First-principles data

We ran r2SCAN on LaCuAsP (I4/mmm, tetragonal) and found that its interband ε2 (3 eV) is 16 and its interband ε2 (5 eV) is 9.4. We ran r2SCAN+rVV10 on RhRuTe₆ (P1̄, triclinic) and found that its interband ε2 (3 eV) is 20 and its interband ε2 (5 eV) is 5.6. We ran r2SCAN on Sc₄Sb₂O (I4/mmm, tetragonal) and found that its interband ε2 (0.5 eV) is 55, its interband ε2 (0.75 eV) is 41, its interband ε2 (1 eV) is 19, its interband ε2 (1.25 eV) is 15, its interband ε2 (1.5 eV) is 12 and its interband ε2 (2 eV) is 6.8. When Ta₃Mo₁₃ (Amm2, orthorhombic) is calculated with r2SCAN, the interband ε2 (3 eV) is 23 and the interband ε2 (5 eV) is 19. We ran r2SCAN on TaAgAu₂ (P4/mmm, tetragonal) and found that its interband ε2 (3 eV) is 8.2 and its interband ε2 (5 eV) is 8.6. When Sc3MgAl2 (P4/mmm) is calculated with r2SCAN, the interband ε2 (3 eV) is 10 and the interband ε2 (5 eV) is 6.7. We ran r2SCAN on ScRhGa (P6̄2m, hexagonal) and found that its interband ε2 (3 eV) is 16 and its interband ε2 (5 eV) is 8.3. When La₂Au₃InAl₄ (P4̄m2, tetragonal) is calculated with r2SCAN, the interband ε2 (0.5 eV) is 52, the interband ε2 (0.75 eV) is 31, the interband ε2 (1 eV) is 21, the interband ε2 (1.25 eV) is 17, the interband ε2 (1.5 eV) is 19 and the interband ε2 (2 eV) is 16. We ran r2SCAN on Hf₂Pd₃CuAl₂ (P3m1, trigonal) and found that its interband ε2 (0.5 eV) is 36, its interband ε2 (0.75 eV) is 35, its interband ε2 (1 eV) is 28, its interband ε2 (1.25 eV) is 19, its interband ε2 (1.5 eV) is 12 and its interband ε2 (2 eV) is 10. When ordered NiSn₀.₅Ge₀.₅ (P6̄m2, hexagonal) is calculated with r2SCAN, the interband ε2 (0.5 eV) is 39, the interband ε2 (0.75 eV) is 33, the interband ε2 (1 eV) is 23, the interband ε2 (1.25 eV) is 15, the interband ε2 (1.5 eV) is 10 and the interband ε2 (2 eV) is 16. We ran r2SCAN on TiNb₆Pt (Amm2, orthorhombic) and found that its interband ε2 (0.5 eV) is 124, its interband ε2 (0.75 eV) is 86, its interband ε2 (1 eV) is 76, its interband ε2 (1.25 eV) is 51, its interband ε2 (1.5 eV) is 38 and its interband ε2 (2 eV) is 25. When Sc₂MgPd₅ (Pbam, orthorhombic) is calculated with r2SCAN, the interband ε2 (3 eV) is 15 and the interband ε2 (5 eV) is 8.1.